neutral Zr atom interacting with a neutral Cs atom in vacuum, lowest electronic state found, relative to the separate atoms | scalar-relativistic LDA (remark: not checked against measurements) | pair potential V(r) at r = 0.35 Å 8423.8 eV | pair potential V(r) at r = 0.4 Å 5780.0 eV | pair potential V(r) at r = 0.45 Å 4150.6 eV | pair potential V(r) at r = 0.5 Å 3086.7 eV | pair potential V(r) at r = 0.6 Å 1778.7 eV | pair potential V(r) at r = 0.7 Å 1037.8 eV
neutral Fe atom interacting with a neutral Mo atom in vacuum, lowest electronic state found, relative to the separate atoms | scalar-relativistic CCSD(T) (remark: not checked against measurements; less sure, as one determinant describes the pair poorly) | pair potential V(r) at r = 1 Å 97.40 eV | pair potential V(r) at r = 1.1 Å 56.84 eV | pair potential V(r) at r = 1.3 Å 17.63 eV | pair potential V(r) at r = 1.4 Å 9.063 eV | pair potential V(r) at r = 1.5 Å 4.370 eV | pair potential V(r) at r = 1.6 Å 1.813 eV